First-principles data

CuAuAsO₄ (I-4) / HSE06 hybrid DFT / E_form -0.54 eV per atom
Na2Al2Po3Te (Fmm2) / GGA-PBEsol / E_form -0.49 eV per atom
orthorhombic ZnSnN2 (Pna21) / WC (remark: doubtful: it includes the strain energy of another functional's geometry) / E_form -0.05 eV per atom
CuRh (P4mm) / BLYP / E_form 0.05 eV per atom